r2SCAN+rVV10 run on (110) surface of silicon covered by hydrogen atoms, band of the Si-H stretch of SiH bonded to Ge and two Si (one mode per cell) at the reacting site after the step H* + H* → H2(g) (at two bonded surface atoms (Ge-H and Ge-H)), simulation cell of 1.3 nm² (remark: the product may have lower forms) finished: harmonic frequency = 2128 cm-1, anharmonic wavenumber estimated from a Morse potential = 2048 cm-1, harmonic wavenumber ν̃ of the deuterated analogue (D instead of H) = 1530 cm-1
LAK on r2SCAN geometries run on amorphous In-Ga-Zn-O (In:Ga:Zn = 1:1:2), O atom (bonded to 1 In and 3 Zn; 2.95 Å from the defect) at an O vacancy (charge +2; the missing O was bonded to 2 In and 2 Zn; nearest metals Zn at 2.1 Å, In at 2.1 Å, In at 2.5 Å, Zn at 2.7 Å and Zn at 3.3 Å) (remark: such values missed their lab check; a learned potential made the glass) finished: ¹⁷O QCC (C_Q) = -3.20 MHz
ωB97X-D3(BJ) run on gaseous LaCl2(SH)⁻, doublet, anion of: dichloro(sulfanyl)lanthanum finished: ZPE correction = 0.262 eV, lowest harmonic frequency = 38 cm-1, ω_max (harmonic) = 2715 cm-1
HSE06-D3(BJ)//r2SCAN+rVV10 run on fluorinated α-Al2O3(0001), with 15.3 F per nm², reaction Al* + 3 F* + C2H6(g) → Al vacancy + AlF2(C2H5)(g) + HF(g) at a top Al atom (originally bonded to 3 O and 3 F), 1.37 nm² cell (remark: r2SCAN+rVV10 missed its lab check on which materials etch) finished: overall ΔE per removed atom = 6.33 eV